First-principles data

amorphous Al2O3 with 7.2 F per nm², ligand transfer F* + SiCl4 → Cl* + SiFCl3, which hands Cl to a top Al atom (originally bonded to 2 O and 2 F), 1.11 nm² cell | r2SCAN+rVV10 (remark: one patch of a glass that a learned potential made; the surface is metastable, as it has a lower form) | Bader charge of the reacting Al atom in the activated complex 2.60 e | Bader charge of the reacting F atom in the activated complex -0.88 e | Bader charge of the reacting Si atom in the activated complex 3.02 e | Bader charge of the reacting Cl atom in the activated complex -0.77 e